Calculated properties

1. a-In-Ga-O (cation ratio In:Ga = 2:1), O atom (bonded to 3 In and 1 Ga; 2.59 Å from the defect) at an O vacancy (charge +2; the missing O was bonded to 1 In and 2 Ga; nearest metals Ga at 2.1 Å, In at 2.2 Å, Ga at 2.6 Å, Ga at 2.8 Å and In at 3.6 Å): r2SCAN (remark: such values missed their lab check; a learned potential made the glass; includes a lasting rearrangement of the glass) ¹⁷O QCC (C_Q) 3.50 MHz, EFG asymmetry parameter η 0.29
2. monoclinic zirconium oxide (#14), technetium atom occupying a zirconium lattice site (Tc$_\text{Zr}$), charge 0, spin 3/2, about C1 symmetry, nucleus: Zr with 7 O at 2.06 to 2.29 Å, 3.36 Å from the atom with the most spin: DD-PBE0 on HSE06 geometries N↑ − N↓ in the atom's Voronoi cell 0.007 electrons
3. pristine Al-Sn bond near the interface of non-crystalline Al$_2$O$_3$ on SnO(001), 0.7 Å into the SnO from interface 1, total charge 0, reaction: Al-Sn + HCl → Al-Cl + H-Sn: r2SCAN+rVV10 (remark: one path at one site in one model; not checked against measurements) activation energy of the forward reaction 1.09 eV, barrier height for the reverse reaction 0.70 eV, reaction energy 0.40 eV
4. otherwise bare Si(001)-(2×1), reaction SbH2* → SbH* + H* (decomposition of an adsorbed fragment; the group's H moves to a surface Si atom that is three or more bonds from its site, and its Sb atom bonds to a surface Si atom that is bonded to its site) at the two atoms of one dimer (Si-SbH2 and Si-H), slab model with a 2.36 nm² lateral cell: r2SCAN+rVV10 (remark: this method missed its lab check on barriers; a bare dimer is flat rather than buckled in some state; a spin crossing wasn't calculated; its electronic state is in doubt; the forward barrier counts from a state in which a bond has already changed) ΔE‡ (from an intermediate) 0.70 eV, reverse barrier from an intermediate 0.70 eV
5. HfO$_2$ on In$_3$GaZn$_2$O$_8$ (both amorphous), Zn atom (bonded to 3 O at 2.01 to 2.15 Å and 1 In at 2.65 Å; 1.7 Å from the defect's centre; 0.1 Å into the amorphous In3GaZn2O8 from the interface) at an O vacancy (charge 0; 0.4 Å into the amorphous HfO2 from the interface) in a stack: HSE06 (remark: one small model of the interface) ground-state IAO charge of Zn 1.36 e
6. the gas-phase protolysis MoHCp2I + HI → MoCp2I2 + H2: ωB97X-D3(BJ) ΔS‡(298 K, 1 bar) relative to separated reactants on the singlet surface -134.0 J/(mol K), ΔZPE‡ (singlet, relative to separated reactants) 1.0 kJ mol⁻¹
7. clean m-HfO$_2$(001), B atom (bonded to 3 Cl, and to O of the surface) of intact adsorbed BCl3, coverage 0.95 × 10¹⁴ cm⁻²: PBEsol ΔSCF on r2SCAN+rVV10 geometries (remark: its lab check passed, but had no case like this; the surface is metastable, as it has a lower form; at best metastable, as a reacted form is lower; a bond of the surface opens) BE(B 1s) relative to E$_{vac}$ of the surface prior to adsorption (single-line experimental calibration) 198.62 eV
8. α-cristobalite SiO$_2$(101) surface with 4.9 single silanol groups/nm², reaction O-Sn(NMe2)3* + H2S → O-Sn(NMe2)2(SH)* + HNMe2 (co-reactant's ligand exchange; following O-H* + Sn(NMe2)4 → O-Sn(NMe2)3* + HNMe2; the grafted Sn is bonded to one O of the surface), simulation box cross-sectional area: 1.63 nm2: r2SCAN+rVV10 new Sn-S bond length in the product 2.40 Å
9. In$_3$AlAs$_4$ (#215), rhodium atom occupying an indium lattice site (Rh$_\text{In}$), ordered alloy: r2SCAN+rVV10 (remark: this charge state isn't settled) nearest-neighbour Rh–As distance, charge state 0 2.42 Å, magnitude of the Rh displacement from its lattice site for defect charge 0 0.01 Å, nearest-neighbour Rh–As distance, charge state -1 2.44 Å, magnitude of the Rh displacement from its lattice site for defect charge -1 0.00 Å
10. amorphous phase of In-Ga-Zn-O with 1:4:1 cation stoichiometry, O atom (bonded to 1 In and 2 Ga; 3.85 Å from the defect) at an O vacancy with one H 2.0 Å away (charge -1; as H on metal; the missing O was bonded to 1 In and 2 Ga; the metals nearest to the vacant site are Ga at 1.5 Å, In at 1.6 Å, Ga at 2.3 Å, Ga at 3.3 Å and Zn at 3.6 Å): HSE06 on r2SCAN geometries (remark: such values missed their lab check; a learned potential made the glass; metals trap two of the electrons, and in HSE06 such forms are almost never as stable as charge +1) ¹⁷O QCC (C_Q) 7.18 MHz
11. bare a-InGaZnO$_4$, recoil ejection of O from the surface, O kicked along the outward surface normal, bonded by 1 O-Zn and 2 O-Ga bonds, 0.90 Å beneath the topmost atom, 1.16 nm² supercell, T = 0 K: r2SCAN (remark: not checked against measurements; a learned potential made the glass) frozen-geometry removal energy E$_{rem}$ of neutral O 7.34 eV
12. β-trisilicon tetranitride, pair made of a carbon atom occupying a nitrogen lattice site and a silicon antisite on the nitrogen site (C$_\text{N}$–Si$_\text{N}$), charge +1, spin 1/2, on the N site with 3 Si at a mean 1.73 Å and the N site with 3 Si at a mean 1.73 Å, about C1 symmetry, nucleus: Si with 1 C at 1.88 Å and 3 Si at 2.21 to 2.32 Å, part of the defect and with the most spin: r2SCAN on HSE06 geometries (remark: this charge is never the stable one; the isotropic part lacks core polarization) isotropic hyperfine interaction with the ²⁹Si nucleus -15.9 MHz, anisotropic ²⁹Si hyperfine constant b (A∥ = a + 2b) -53.4 MHz
13. reaction MoH2(EtCp)2* → MoH2(EtCp)* + (EtCp)* on Mo(110) precovered with 9.1 CO per nm², slab area 1.75 × 10⁻¹⁴ cm² per cell: rev-vdW-DF2 (remark: this method missed its lab check on clean surfaces' barriers; an adsorbate's ring lies on the surface, and has nearly left its metal; an adsorbed state may be short-lived; the barrier may be far too high, as the path may not begin at the reactant's lowest pose; the barrier may be far too high, as the top wasn't joined to the reactant; no saddle, as the path falls straight to the products) energy of the highest point on the proposed path relative to the adsorbed reactant 0.99 eV
14. ZrSiO4 (I41/amd), vacancy of Zr next to interstitial H, charge -1, C1 symmetry, local vibrational mode: the highest of 3, mainly a stretch of O-H: HSE06 at r2SCAN's lattice harmonic vibrational frequency 3599 cm^-1
15. a-Ga-Zn-O (cation ratio Ga:Zn = 5:1), O atom (bonded to 3 Ga at 1.84 to 1.96 Å), quenched structure 4, no defects: HSE06 on r2SCAN geometries (remark: such values missed their lab check; a learned potential made the glass) ¹⁷O QCC (C_Q) 5.54 MHz
16. YAG (yttrium aluminium garnet) (#230), potassium atom occupying an yttrium lattice site (K$_\text{Y}$): r2SCAN unpaired electron number in the q = -1 state 1, unpaired electron number in the q = -2 state 0.0
17. the reaction Ti(cyclo[CCHCHCHCH])* → Ti* + cyclo[CCHCHCHCH]* on N/Ti-terminated TiN(100): rev-vdW-DF2 (remark: this method puts whole depositions too far uphill) energy of reaction with all species adsorbed separately 2.36 eV
18. an O dangling bond (backed by one Si) with F in place of the O near the interface of SiO2 on Si0.75Ge0.25(001) strained to Si, 5.4 Å into the amorphous SiO2 from interface 1: HSE06 (remark: one site in one model) net spin polarization N↑ − N↓ in charge state 0 0.00 μB, F–Si bond length, the shortest bond of the F atom, in charge state 0 1.577 Å, IAO atomic charge of F for the defect in charge state 0 -0.55 e
19. bare Cu$_2$O (111) substrate, surface O atom (bonded to 2 Cu, and to Si of the adsorbate; 0.3 Å above the adsorbate-free surface's top heavy atom) beside reacted SiH4 (split into SiH3 (on Cu and O) and H (on Cu)), coverage 0.81 × 10¹⁴ cm⁻²: r2SCAN on r2SCAN+rVV10 geometries (remark: another termination may be more stable; the surface is metastable, as it has a lower form; includes a rearrangement of the slab; other products may be lower) Bader atomic charge q(O) in the electronic ground state -1.43 e, Bader charge on O in the core-hole state, including the charge of the hole -0.88 e
20. uncoated hexagonal La$_2$O$_3$ (0001), ordered monolayer of the alcohol C10H5F17O (R-OH → RO* + H*, R = 1H,1H,2H,2H-perfluorodecyl, H* on a surface anion), molecular coverage 2.99 nm⁻², 2 per periodic cell: r2SCAN+rVV10 on rev-vdW-DF2 geometries (remark: not checked against measurements; includes a rearrangement of the surface) energy of reaction per attached molecule starting from the unfunctionalised substrate and the gas (negative if downhill) -2.17 eV
21. the reaction Al(C2H5)2(Cp)* → Al(C2H5)2* + (Cp)* on Al/Ru-terminated RuAl(110): r2SCAN+rVV10//rev-vdW-DF2 (remark: this method puts whole depositions too far uphill; an adsorbate's ring lies on the surface, and has nearly left its metal; the slab's lower magnetic state isn't used) energy of reaction with all species adsorbed separately -0.32 eV
22. Si$_2$CN$_4$ (silicon carbodiimide nitride) (#41), platinum interstitial defect (Pt$_\text{i}$): r2SCAN with HSE06 band edges (remark: a lower state may be missing; spin-orbit coupling matters here, and is left out; less sure for a partly filled d or f shell; an unsure finite-size correction; the host's gap may be too narrow) (0/2+) level relative to the valence band maximum 1.75 eV, (0/2+) level's depth below the conduction band minimum 4.03 eV
23. MoP (molybdenum monophosphide) (#187), silicon diffusing by the vacancy mechanism, replacing molybdenum, with a molybdenum-site vacancy as its partner: RPBE on r2SCAN geometries (remark: not checked against measurements; a structure wasn't relaxed in its final electronic state; activation energies built on it missed their lab check) in-plane migration barrier, (001) plane 3.37 eV, E$_m$ (3D), upper bound 4.23 eV, maximum saddle-point energy of the dopant-moving jumps, with the lowest dopant–vacancy pair as zero 3.37 eV
24. galena (lead sulphide) (#225), platinum atom occupying a lead lattice site (Pt$_\text{Pb}$): r2SCAN+rVV10 with HSE06 band edges (remark: spin-orbit coupling matters here, and is left out; less sure for a partly filled d or f shell; a charge may not be stable; this method missed its lab check) (0/2+) level relative to the valence band maximum 0.13 eV, (0/2+) level's depth below the conduction band minimum 0.67 eV
25. amorphous Ga2O3, O atom (bonded to 3 Ga; 3.70 Å from the defect) at interstitial H (charge -1; as H on metal; nearest metals Ga at 1.6 Å, Ga at 1.8 Å, Ga at 2.8 Å, Ga at 2.8 Å and Ga at 3.0 Å): HSE06 on r2SCAN geometries (remark: such values missed their lab check; a learned potential made the glass; usually not the lowest form at this charge; includes a lasting rearrangement of the glass) ¹⁷O QCC (C_Q) 4.82 MHz
26. fluorinated alpha-Al$_2$O$_3$ (0001) bearing 5.1 on-top F/nm² and 5.1 bridge-bonded F/nm², recoil ejection of AlF from the surface, collective outward surface-normal recoil of 33.07 eV on AlF with its co-shared ligands, 5 Al-O and 2 F-Al substrate bonds, Al 3.24 Å below the highest atom, 1.37 nm² cell, 0 K, one trajectory: r2SCAN molecular dynamics ejection angle from the surface normal as the AlF$_2$ clears the surface 59 deg, in-plane translational energy of AlF$_2$ on leaving the surface 1.90 eV, kinetic energy of the AlF$_2$ group about its centre of mass as it comes free 1.59 eV, E$_k$(slab) when the AlF$_2$ gets clear of the surface 6.51 eV, Δr$_{max}$ of the slab atoms as the ejected AlF$_2$ comes clear 4.88 Å
27. AlN (aluminium nitride), pair made of a boron atom occupying an aluminum lattice site and an yttrium atom occupying an aluminum lattice site (B$_\text{Al}$–Y$_\text{Al}$), charge -1, spin 1/2, about Cs symmetry, nucleus: N with 4 Al at 1.85 to 1.89 Å, 2.98 Å from the atom with the most spin: r2SCAN on HSE06 geometries ¹⁴N quadrupole coupling constant e²qQ/h -0.27 MHz, N↑ − N↓ in the atom's Voronoi cell 0.049 electrons
28. clean Sc$_2$O$_3$(111) surface of the bixbyite phase, ligand transfer O* + SOCl2 → O-SOCl* + Cl*, which hands Cl to a top Sc atom (originally bonded to 5 O), periodic surface cell, 1.67 nm² in area: HSE06-D3(BJ)//r2SCAN+rVV10 (remark: not checked against measurements; the ligand ends on another atom) activation energy from the adsorbed state 0.56 eV, energy of the transition state relative to the isolated reactants -0.54 eV, energy barrier for the back reaction 2.85 eV
29. Cl-substituted GaN (P63mc, N-site dopant fraction 6.25%, dopant concentration 2.7×10²¹ cm⁻³), without spin-orbit coupling, periodic arrangement of neutral dopant atoms, undoped bulk r2SCAN cell dimensions: HSE06 on r2SCAN geometries (remark: not checked against measurements; the structure may be peculiar to so small a cell) computed average in-gap impurity band energy relative to the VBM 2.72 eV, computed E$_{min}$ − E$_{VBM}$ for the impurity band in the gap 1.88 eV, computed high-energy edge of the impurity band in the forbidden gap, measured from the top of the valence band 3.07 eV, electron occupancy of the impurity band in the bandgap 100 %, Cl contribution to the impurity band in the band gap 1 %, projection of the in-gap impurity band onto the atoms adjacent to Cl 45 %
30. SiMe3(NMe2) adsorbed on GaAs(100)-(2×2), ending in As dimers with one H each, coverage 0.78 per nm², reacted: SiC5H16N (with H from the surface, unbound): HSE06-D3//r2SCAN+rVV10 (remark: not checked against measurements; other products may be lower) E$_{ads}$ for reactive adsorption from the gas phase (negative if exothermic) -0.94 eV
31. interstitial F in the subsurface region of the Si-terminated C49 TiSi$_2$(021) surface, axes a < c < b, 1.2 F atoms/nm², most stable site 2.37 to 4.73 Å deep: rev-vdW-DF2 (remark: the real surface would probably be partly covered by its own adatoms; metastable, as a structure with a displaced host atom lies lower) maximal displacement magnitude among host atoms 0.75 Å, host deformation energy 1.97 eV
32. bare copper (111) substrate, band of the symmetric Ru-O stretch of O bonded to three Cu and Ru (mixed with the antisymmetric Cu-O stretch of O bonded to three Cu and Ru; one mode per cell) at the reacting site after the step RuO4 → RuO3* + O*, computational cell 0.9 nm² in area: rev-vdW-DF2 (remark: such values missed their lab check in r2SCAN+rVV10; the product may have lower forms) harmonic frequency 583 cm^-1